Simulation summary

r²SCAN+D3(BJ) gives HfZr$_3$Se$_6$Te$_2$ (P3m1) (ε$_{biax}$ = +1.5% in the (0001) plane) a strain energy of 4.204 meV/atom, a mean in-plane stress σ$_∥$ (positive = tensile) of 1.665 GPa and an electronic DOS in a window of about ±0.4 eV centered on the Fermi energy of 0.180 states/eV per atom.
r2SCAN predicts that CdZn$_3$Te$_4$ (R3m) (uniaxial strain ∥ [11$\bar{2}$0]: +4.5%, transverse dimensions constant) has a strain energy of 13.83 meV/atom and a stress along the uniaxial loading direction (positive for tension) of 3.130 GPa.
PET-OMat-S+D3(BJ) (machine-learned potential) predicts that MgZnO$_2$ (P$\bar{6}$m2) (ε$_{biax}$ = +3% in the (10$\bar{1}$0) plane) has a strain energy of 9.960 meV/atom and a mean in-plane stress σ$_∥$ (positive = tensile) of 4.608 GPa.
r²SCAN+rVV10 gives WMo$_3$Se$_8$ (P$\bar{6}$m2) (uniaxial strain ∥ [11$\bar{2}$0]: -0.75%) a strain energy of 0.659 meV/atom and a stress along the uniaxial loading direction (positive for tension) of -1.375 GPa.
LDA gives AgGaCl$_3$Br (P1) (uniaxial strain ∥ [100]: +2%) (remark: doubtful: it relaxed to a cell whose proportions differ from the given one's by over 8%) a strain energy of 0.143 meV/atom and a stress along the uniaxial loading direction (positive for tension) of 0.121 GPa.
HSE06 predicts that Si$_7$C (P$\bar{4}$m2) (ε$_{biax}$ = -2.4% in the (110) plane) has a strain energy of 14.22 meV/atom and a mean in-plane stress σ$_∥$ (positive = tensile) of -5.593 GPa.
rVV10 gives Zr$_3$SeS$_5$ (R3) ((0001) in-plane biaxial strain of +1%, no out-of-plane cell relaxation) a strain energy of 2.203 meV/atom and a mean in-plane stress σ$_∥$ (positive = tensile) of 1.463 GPa.
PET-MAD-S 1.6 (machine-learned potential) predicts that zinc-blende BeTe (uniaxial strain ∥ [001]: +1%, transverse dimensions constant) has a strain energy of 0.820 meV/atom and a stress along the uniaxial loading direction (positive for tension) of 1.026 GPa.